Computed values

1. Au2In6Sn (space group P-3m1), P-3m1 order with 17% unlike pairs: LAK (remark: doubtful: it includes the strain energy of another functional's geometry) total energy minus that of the P-3m1 configuration in which 33% of pairs are unlike -3.731 meV atom⁻¹